Simulation summary

With r²SCAN, we obtain for a neutral C monovacancy (V_C) (site 3 of 6) in Si2C3 (Cm, #8) (supercell size: 50 atoms) a maximum displacement of a host atom from its unrelaxed position of 0.333 angstrom.

With HSE, we obtain for CuTi2Sb3 (P-4m2, #115) a mean density of states in a window of roughly ±0.4 eV centred on EF of 0.455 states/eV per atom.

With r2SCAN0, we obtain for Ho2CN2O2 (P-3m1, #164) a maximum spin magnetic moment on a single atom of 3.964 Bohr magnetons.

Calculations on Bi incorporated on the Pb sublattice (Bi_Pb) in PbClBr (Pnma, #62) (1 out of 8) with EV93 yield a net magnetic moment of the simulation cell (spin only) of 0.997 Bohr magnetons and a maximum spin magnetic moment on a single atom of 0.472 Bohr magnetons.

With HSE, we obtain for a neutral Ba monovacancy (V_Ba) (3-fold site) in Ba9In4N (P-1, #2) (28-atom supercell, elemental reference states) (remark: doubtful: it includes the strain energy of another functional's geometry) an energy of formation of 1.54 eV.

Calculations on BiSbSe3 (Cm, #8) with r2SCAN+D3(BJ) yield a harmonic mean of the directional hole effective masses of 0.384 m₀ and an energy relative to the composition-weighted average of Bi2Se3 and Sb2Se3 in their P-3m1 forms of -1.954 meV atom⁻¹.

With HISS, we obtain for Pt4PdZn5 (P4/mmm) a mean density of states in a window of roughly ±0.2 eV centred on EF of 0.176 states/eV per atom.

With GGA-PBEsol, we obtain for the (100) surface of NaAgF2 (C2/m) (8.2 Å film) an ionization potential (IP) of 5.78 eV.

With PET-OMat-S (machine-learned potential), we obtain for Ba2RhAgN (P4/mmm, #123) a bulk modulus K of 53 GPa.

With TM, we obtain for a neutral Hf vacancy in Hf2NbPd9 (P4/mmm) (24-atom cell, from the pure elements) (remark: doubtful: it includes the strain energy of another functional's geometry) an energy of formation of 3.05 eV.

With HSE, we obtain for MgTi4N5 (Immm, #71) a mean density of states in a window of roughly ±0.4 eV centred on EF of 0.240 states/eV per atom.

Calculations on CrP4(001) surface (C2/c, #15) (d_slab = 10.6 Å) with vdW-DF2 (remark: doubtful: it includes the strain energy of another functional's geometry) yield a surface energy per unit area of 0.43 J/m^2.